Computed values

Task: estimate the r²SCAN ΔSCF on r²SCAN+rVV10 geometries result for a C atom (in C9H17HfN2O3; bonded to H, 2 C and Hf; C-C 1.38 to 1.42 Å, C-Hf 2.52 Å) of the adsorbed product of the step O-Hf(C5H5)(NMe2)2* + O3 → O-Hf(NMe2)2(C5H5O3)* (earlier: HfCp(NMe2)3 binds at O-H and loses NMe2 as HNMe2) on (-111)-oriented monoclinic HfO2 after surface hydroxylation (2.3 × 10¹⁴ terminal and 2.3 × 10¹⁴ bridging OH groups/cm²) (surface coverage 0.76 nm⁻²) (remark: its lab check passed, but had no case like this; the product may have lower forms).
Answer: C 1s core-level binding energy (CLBE, from the surface's pre-adsorption vacuum level, aligned to one measured peak) 290.03 eV

Q: What does LAK on r²SCAN geometries give for an In atom (bonded to 6 O; 2.64 Å from the defect) at interstitial H (charge -1; as a hydroxyl; nearest metals Ga at 2.4 Å, In at 2.5 Å, Ga at 2.6 Å, In at 2.6 Å and In at 2.7 Å) in amorphous indium-gallium oxide (2:1 In:Ga) (remark: such values missed their lab check, which had only other elements; a learned potential made the glass; metals trap two of the electrons, and in HSE06 such forms are almost never as stable as charge +1)?
A: The ¹¹⁵In quadrupolar coupling constant C_Q is -433 MHz.

Task: estimate the r²SCAN+rVV10 result for α-PbO2-structured TiO2 with 2 Al replacing Ti and 1 vacant O site for every 12 formula units (single quasirandom configuration, fully relaxed at zero pressure) (remark: this method missed its lab check; these methods wrongly put other TiO2 phases below rutile; the α-PbO2-type cell's phonons weren't tested).
Answer: E − E_rutile 6.4 meV per formula unit

Task: estimate the r2SCAN result for a free-standing [111] nanowire (d = 0.98 nm) of Ag (Fm-3m) (periodic cell containing 31 atoms) (remark: not checked against measurements).
Answer: E − E_bulk per atom at 0 K 0.506 eV/atom and excess energy normalized by the nominal surface area at 0 K 1.15 J/m²

Q: What does r2SCAN give for an In atom (neighbours O at 2.11, 2.12, 2.14 and 2.16 Å; nearest metal Zn at 2.84 Å; 1.92 Å from the defect) with the most spin in its sphere at an O vacancy (charge +1; the missing O was bonded to 3 In and 1 Zn; nearest metals In at 1.9 Å, Zn at 2.2 Å, In at 2.3 Å, In at 2.4 Å and Ga at 3.3 Å) in amorphous InGaZnO_x (In/Ga/Zn molar ratio 2/1/1) (remark: a learned potential made the glass; this form is never the stable one in HSE06)?
A: The local s spin magnetization inside the PAW sphere is 0.091 electrons, the p-orbital spin population in the atom's PAW sphere is 0.071 electrons and the on-site d spin population (PAW sphere) is 0.009 electrons.

Task: estimate the harmonic transition-state theory on r²SCAN+rVV10//rev-vdW-DF2 result for the dissociation of adsorbed Si2H6 into adsorbed SiH3SiH2 and H on Si-precovered Ru(0001) (11.8 Si atoms per nm²) (1.02 nm² surface supercell) (remark: the same calculation in rev-vdW-DF2 missed its lab check on clean surfaces' barriers; the surface itself rearranges; the layer rearranges into a lower form than its reference; the layer has a lower arrangement that the search missed).
Answer: 300 °C reverse rate constant per site at unit coverages, log10(k/s⁻¹) -3.8

Q: What does ωB97M-V/C-PCM//B3LYP-D4 give for the breaking of the silicon-silicon bond in SiH2(OH)-SiH2OH (a molecular model of silicon) by the OH⁻ ion in water (3 additional explicit waters, etchant concentration 1 mol/L, associative mechanism, alternative to the lowest-energy path located) (remark: this method missed its lab check)?
A: The activation free energy at 25 °C (largest rise from the reactants or any earlier minimum) is 49.0 kJ mol⁻¹.

Q: What does ωB97M-V//ωB97X-D3(BJ) give for gaseous WCl5(NHMe2) (name: pentachloro(dimethylamine)tungsten) (remark: not checked against measurements; far from the other functionals)?
A: The vertical IP is 8.42 eV and the adiabatic IP is 8.24 eV.

Q: What does B3LYP-D4/C-PCM give for the aqueous cleavage of the Zn-O bond of Zn(OH)(H2O)2-OGa(OH)2(H2O) (a cluster model of an oxide of In, Ga, Zn or Sn, such as IGZO or ITO) by F⁻ (1 M etchant, 3 more waters treated explicitly, bond from the metal to the incoming group forms first) (remark: this method missed its lab check; the metal has fewer neighbors than in many solids, so may react far more easily than its film; the metal may hold too few waters; ωB97M-V's barriers on metals are below measured ones; forms with a further bridge, which can be much lower, were left out)?
A: The ΔG(lower → upper point) at T = 25 °C using the barrier-determining pair from ωB97M-V is 34.3 kJ mol⁻¹.

Task: estimate the r2SCAN result for L10 TiAl(111) with a flat, clean surface (surface cell area 111 Å²) (remark: not checked against measurements).
Answer: k∥-conserving fraction of electron reflection 1 and fraction of electrons reflected into a different band 0.03

Q: What does r²SCAN on r²SCAN+rVV10 geometries give for a Mo atom (in ClMoO2; bonded to 2 O and Cl, and to O of the surface) of reacted MoO2Cl2 (split into ClMoO2 (on O) and Cl (on Ga)) on amorphous InGaZnO4 with a surface OH density of 6.9 nm⁻² (surface coverage 0.86 nm⁻²) (remark: one small patch, and a learned potential made the glass; the surface is metastable, as it has a lower form; other products may be lower)?
A: The Bader atomic charge q(Mo) in the electronic ground state is 2.56 e.

Q: What does r²SCAN+rVV10 give for InMe3 adsorbed on bare bixbyite In2O3(111) (coverage 0.56 per nm², reacted: split into InC2H6 (on O) and CH3 (on O), 1 In-C bond opened) (remark: not checked against measurements; electrons probably enter the slab's conduction band, so it's sensitive to the cell and method; other products may be lower)?
A: The reactive adsorption energy relative to the gas-phase molecule (negative = exothermic) is -2.16 eV.

Q: What does harmonic transition-state theory on r²SCAN+rVV10//rev-vdW-DF2 give for the reaction SiF(CH3)2* → SiFCH3* + CH3* on Mo(110) (remark: the same calculation in rev-vdW-DF2 missed its lab check on barriers)?
A: The log10(k_f/s⁻¹) at 200 °C is 7.8, the log10(k_f/s⁻¹) at 300 °C is 8.7, the log10(k_f/s⁻¹) at 400 °C is 9.3 and the 300 °C reverse rate constant per site at unit coverages, log10(k/s⁻¹) is 5.5.

Task: estimate the LAK on r²SCAN geometries result for an O atom (bonded to 1 In and 3 Zn; 3.23 Å from the defect) at an O vacancy (charge 0; the missing O was bonded to 1 In and 3 Zn; nearest metals Zn at 1.7 Å, In at 1.9 Å, Zn at 2.1 Å, Zn at 2.4 Å and Zn at 3.2 Å) in amorphous indium-zinc oxide (1:3 In:Zn) (remark: such values missed their lab check; a learned potential made the glass; it may ionize in a larger cell; the sign means little, as η is near 1).
Answer: ¹⁷O C_Q 1.62 MHz

Task: estimate the HSE06-D3(BJ)//r²SCAN+rVV10 result for MoO2Cl2 adsorbed on a full inhibitor layer of methanethiol (bound by MeSH + OH* → CH3S* + H2O; 4.5 per nm²), less one molecule per cell, on OH-terminated amorphous Al2O3 (7.2 OH nm⁻²) (1.11 nm² surface unit cell) (remark: not checked against measurements; includes a rearrangement of the surface; one patch of a glass that a learned potential made; the slab has a lower form).
Answer: ΔE_ads for the molecularly adsorbed state (negative = stable) -1.63 eV

Q: What does optB88-vdW//rev-vdW-DF2 give for the reaction TiCl4* → TiCl3* + Cl* on Si-terminated C54-TiSi2(111) precovered with 5.9 Cl per nm² (1.36 nm² surface supercell) (remark: the same calculation in rev-vdW-DF2 missed its lab check on clean surfaces' barriers; the surface itself rearranges)?
A: The apparent activation energy relative to the gas-phase reactant is -0.11 eV and the transition-state energy relative to that on the clean surface, both referenced to the gas phase is 0.47 eV.